Computed values

1. KCr4Mn3O12 (space group Im-3): r2SCAN highest spin magnetic moment among all atomic sites 3.820 μ_B
2. CuIn (space group P-6m2): PBE volume 18.2 Å³/atom
3. NbTaC2 (space group P-6m2): PBE theoretical VBM–CBM gap 0.00 eV
4. YScAl2O6 (space group P-3m1): PBE ρ 4.170 g/cm^3, mean nearest-neighbour distance 1.937 angstrom, cell parameter a 3.359 angstrom, lattice parameter c 11.57 angstrom, average of the 6 shortest interatomic distances from the Sc site 2.167 angstrom
5. Nb3Mo3Al2 (space group Pmm2): rSCAN near-Fermi-level density of states (DOS, window half-width ≈ 0.2 eV) 0.884 states/eV per atom
6. LaPt2Si2 (space group I4/mmm): MACE-MPA-0 (machine-learned potential) volume 18.4 Å³/atom
7. iron(II) selenide (FeSe) (space group Cmme): LDA near-Fermi-level density of states (DOS, window half-width ≈ 0.4 eV) 0.687 states/eV per atom, highest spin magnetic moment among all atomic sites 1.262 μ_B
8. HfSnSi2O8 (space group P2), +1% biaxial strain in the (010) plane: r2SCAN (remark: doubtful) hole conductivity effective mass (directional harmonic mean) 2.514 m_e